First-principles data

Q: What does transition-state theory on r2SCAN+rVV10 give for the reaction [C8H17S]* + Ru(EtCp)2 → EtCp* + [C8H17S]Ru(EtCp) (Ru(EtCp)2 = bis(ethylcyclopentadienyl)ruthenium) at a full inhibitor layer of 1-octanethiol (bound by OctSH → C8H17S* + ½ H2; 5.6 per nm²), less one molecule per cell, on clean TiN(100) surface (1.78 nm² supercell, gas pressure 10 Pa) (remark: not checked against measurements; from a constrained structure, not a true saddle; the reference layer relaxed to a lower form; with estimated vibrations)?
A: The log₁₀ of the Arrhenius prefactor for the surface reaction starting from the adsorbed state, in s⁻¹, at 250 °C is 13.5 and the base-10 logarithm of the unimolecular rate constant from the adsorbed state in s⁻¹ at 250 °C is -63.6.

Task: estimate the transition-state theory on HSE06-D3(BJ)//r2SCAN+rVV10 result for the reaction [C6H6N]* + HfCp(OMe)3 → OMe* + [C6H6N]Hf(C5H5)(OMe)2 (HfCp(OMe)3 = (cyclopentadienyl)trimethoxohafnium) at a full inhibitor layer of aniline (bound by aniline + OH* → C6H6N* + H2O; 4.2 per nm²) on a-HfO$_{2}$ slab with 6.7 surface OH per nm² (1.19 nm² supercell, gas pressure 10 Pa) (remark: not checked against measurements; one patch of a glass that a learned potential made; with estimated vibrations).
Answer: common logarithm of the net per-site reaction rate in s⁻¹ at 150 °C, competition from other reactions ignored -21.0, common logarithm of the net per-site reaction rate in s⁻¹ at 250 °C, competition from other reactions ignored -18.3 and common logarithm of the net per-site reaction rate in s⁻¹ at 350 °C, competition from other reactions ignored -16.5

Q: What does transition-state theory on rev-vdW-DF2//r2SCAN+rVV10 give for the reaction [C4H9S]* + TaCl5 → Cl* + [C4H9S]TaCl4 at a full inhibitor layer of butanethiol (bound by BuSH → C4H9S* + ½ H2; 6.1 per nm²), less one molecule per cell, on clean tungsten (110) surface (1.48 nm² supercell, gas pressure 10 Pa) (remark: not checked against measurements; from a constrained structure, not a true saddle; other bonds change too; the adsorbed precursor is ionized, so this holds only at about one per cell; the reference layer relaxed to a lower form; the top may be a constrained point on the way into the layer; with estimated vibrations)?
A: The Arrhenius E$_{a}$ of the reaction from the adsorbed state at 400 °C is 1.25 eV and the base-10 logarithm of the unimolecular rate constant from the adsorbed state in s⁻¹ at 400 °C is 3.0.

Q: What does optB88-vdW//r2SCAN+rVV10 give for methoxo(methyl)bis(methylcyclopentadienyl)hafnium adsorbed on amorphous SiO$_{2}$ dried to 1.4 free OH per nm², with strained Si atoms exposed (slab cell with a surface area of 1.45 nm²) (remark: not checked against measurements; one patch of a glass that a learned potential made; the slab has a lower form)?
A: The ΔE$_{ads}$ for the molecularly adsorbed state (negative = stable) is -2.27 eV.